DFT results

According to HSE06 hybrid DFT, orthorhombic Ca2Mg2S3Se (No. 38) has a computed bandgap of 3.6 eV.
At the B1WC level, trigonal Hg3Mg2Te8Zn3 (No. 156) shows a computed smallest valence-to-conduction band gap at the same k-point of 0.966 eV.
According to B3LYP, trigonal CdO6TeTi (No. 149) has a computed bandgap of 3.9 eV.
According to HSE06 hybrid DFT, trigonal As2Mn2Sr (No. 164) (same cell size and shape as SrMn2P2) (remark: doubtful: it relaxed to a cell whose proportions differ from the given one's by over 8%) has a computed bandgap of 0.0 eV.
According to HSE06 hybrid DFT, K2Te (P4/nmm) has a computed smallest valence-to-conduction band gap at the same k-point of 2.605 eV.
At the r2SCAN+D3(BJ) level, tetragonal Na2O4RbSb (No. 121) (ε_biax = +1% in the (001) plane) shows a strain energy per atom of 1.036 meV per atom and an average of the two in-plane principal stresses (tension taken as positive) of 0.999 GPa.
According to LAK, orthorhombic CN2Nb2W (No. 38) (remark: doubtful: it includes the strain energy of another functional's geometry) has a ΔHf of -0.8 eV/atom.
At the r2SCAN meta-GGA level, cubic Rh3Ti (No. 221) (under uniaxial strain of +3% in the [001] direction) shows a mass density of 10.50 g cm⁻³, an avg. NN distance rNN of 2.676 angstrom, a shortest Ti–X distance (X in the first shell) of 2.676 angstrom, a longest center-to-vertex distance in the Ti coordination polyhedron of 2.730 angstrom and an average transverse strain of -0.929 %. In experiments on unstrained Rh3Ti (Pm-3m), the density is 10.51 g/cm³.
At the PET-OMat-S (machine-learned potential) level, hexagonal Ir5Ni (No. 187) shows a cell volume per atom of 14 Å³ per atom.
According to HISS, orthorhombic C3TiZr2 (No. 71) has a computed bandgap of 0.0 eV.
According to r2SCAN+D3(BJ), RbAlTe2 (C2/c) (on the lattice of CsAlTe2) has an ε(0) of 10.
According to MS-PBEl, orthorhombic AgCoIrNi (No. 25) (+1% strain along the [010] axis, no transverse cell relaxation) has a magnetization M of 0.8 μB/atom.